[DSH] SnGeSe₃ in P2₁/c, monoclinic, v_Ge× center, simulation box of 40 atoms: calculated maximum bandgap in the neighbourhood of the Fermi energy = 1.262 eV, calculated ε(lowest unoccupied) − ε(highest occupied) = 1.262 eV
[r²SCAN] calcium rhodium phosphide CaRh₄P₃ in P4/mmm, tetragonal, Pt_Rh center, 1-in-16 replacement: DOS within ~0.4 eV of EF = 0.375 states/eV per atom